Task: estimate the optB88-vdW//r2SCAN+rVV10 result for an inhibitor layer of HCOOH (bound by HCOOH → CHO2* + ½ H2) on clean W(110) (1.48 nm² periodic slab model) (remark: r2SCAN+rVV10 missed its lab check on layers' densities and losses).
Answer: coverage-dependent reaction energy per added molecule (4.7 to 6.1 molecules per nm²) -2.47 eV and coverage-dependent reaction energy per added molecule (6.1 to 6.7 molecules per nm²) -2.01 eV

Q: What does rev-vdW-DF2//r2SCAN+rVV10 give for an inhibitor layer of trichloro(propyl)silane (bound by Si(nPr)Cl3 + H* → SiC3H7Cl2* + HCl) on amorphous HfO2 with 6.7 OH per nm² (1.19 nm² cell) (remark: r2SCAN+rVV10 missed its lab check on layers' densities and losses; one patch of a glass that a learned potential made)?
A: The coverage-dependent reaction energy per added molecule (0 to 0.8 molecules per nm²) is -0.87 eV, the coverage-dependent reaction energy per added molecule (0.8 to 1.7 molecules per nm²) is -0.68 eV, the coverage-dependent reaction energy per added molecule (1.7 to 2.5 molecules per nm²) is -0.42 eV and the coverage-dependent reaction energy per added molecule (2.5 to 3.3 molecules per nm²) is -0.01 eV.

Task: estimate the r2SCAN+rVV10 result for an inhibitor layer of aniline (bound by aniline → C6H6N* + ½ H2) on clean Ru(0001) (1.57 nm² periodic slab model) (remark: this method missed its lab check on layers' densities and losses).
Answer: coverage-dependent reaction energy per added molecule (0 to 0.6 molecules per nm²) -2.85 eV, coverage-dependent reaction energy per added molecule (0.6 to 1.3 molecules per nm²) -2.80 eV, coverage-dependent reaction energy per added molecule (1.3 to 1.9 molecules per nm²) -2.39 eV and coverage-dependent reaction energy per added molecule (1.9 to 2.5 molecules per nm²) -0.82 eV

Task: estimate the ωB97M-V//r2SCAN+rVV10 result for an inhibitor layer of methanethiol (bound by MeSH + OH* → CH3S* + H2O) on a-Al₂O₃ (7.2 OH/nm²) (1.11 nm² periodic slab model) (remark: r2SCAN+rVV10 missed its lab check on layers' densities and losses; one patch of a glass that a learned potential made; the full layer is unfavourable at 200 °C and 100 Pa; the slab has a lower form).
Answer: coverage-dependent reaction energy per added molecule (3.6 to 4.5 molecules per nm²) 0.34 eV and coverage-dependent reaction energy per added molecule (4.5 to 5.4 molecules per nm²) 0.67 eV

Task: estimate the rev-vdW-DF2 result for an ordered monolayer of the phosphonic acid C6H7O3P (R-PO(OH)2 → RPO3H* + ½ H2, R = phenyl) on clean Cu(100) (remark: not checked against measurements; a small difference, which magnifies errors).
Answer: differential reaction energy per molecule from 3.94 to 4.51 molecules/nm² (negative = favorable) -1.5 eV

Q: What does r2SCAN+rVV10 give for an inhibitor layer of CF3C2H4SH (bound by CF3C2H4SH + OH* → C3H4SF3* + H2O) on a-SiO₂ (4.1 OH/nm²) (1.45 nm² periodic slab model) (remark: this method missed its lab check on layers' densities and losses; one patch of a glass that a learned potential made; the full layer is unfavourable at 200 °C and 100 Pa; the slab has a lower form; this layer may not form)?
A: The coverage-dependent reaction energy per added molecule (2.8 to 3.4 molecules per nm²) is 0.69 eV and the coverage-dependent reaction energy per added molecule (3.4 to 4.1 molecules per nm²) is 1.06 eV.

Q: What does BEEF-vdW on rev-vdW-DF2 geometries give for an ordered monolayer of the phosphonic acid C10H6F17O3P (R-PO(OH)2 → RPO3H* + ½ H2, R = 1H,1H,2H,2H-perfluorodecyl) on clean Mo(110) (remark: not checked against measurements; a small difference, which magnifies errors)?
A: The differential reaction energy per molecule from 2.38 to 2.86 molecules/nm² (negative = favorable) is -3.4 eV and the differential reaction energy per molecule from 2.86 to 3.58 molecules/nm² (negative = favorable) is -3.3 eV.

Q: What does rev-vdW-DF2//r2SCAN+rVV10 give for an inhibitor layer of CF3COOH (bound by CF3COOH → C2O2F3* + ½ H2) on bare TiN(100) (1.78 nm² cell) (remark: r2SCAN+rVV10 missed its lab check on layers' densities and losses)?
A: The coverage-dependent reaction energy per added molecule (3.9 to 4.5 molecules per nm²) is -2.25 eV, the coverage-dependent reaction energy per added molecule (4.5 to 5 molecules per nm²) is -2.17 eV, the coverage-dependent reaction energy per added molecule (5 to 5.6 molecules per nm²) is -1.52 eV and the coverage-dependent reaction energy per added molecule (5.6 to 6.2 molecules per nm²) is 2.05 eV.